Computed values

| Crystal | Symmetry | Case | Functional | Remark | Relaxation volume ΔV_rel of the +2 charge state, Fermi energy at the valence band edge [Å3] | Relaxation volume (charge state +2, electron reservoir at the CBM) [Å3] | Slope of defect formation energy vs. (001) biaxial tensile strain, charge state +2, Fermi level at VBM [meV/%] | Rate of change of the formation energy with uniaxial-stress tensile strain along [100], q = +2, Fermi energy at the valence band edge, lowest value over orientations [meV/%] | Strain coefficient of the formation energy (tension positive) for uniaxial loading along [100] with free lateral relaxation, most positive over orientations, charge +2, Fermi level at EV [meV/%] |
|---|---|---|---|---|---|---|---|---|---|
| 4H-carborundum | P63mc, no. 186 | oxygen-oxygen pair (O_{C}–O_{i}), in its lowest form at each charge | DD-r²SCAN | not checked against measurements | 8.5 | 9.4 | -496 | -299 | 4 |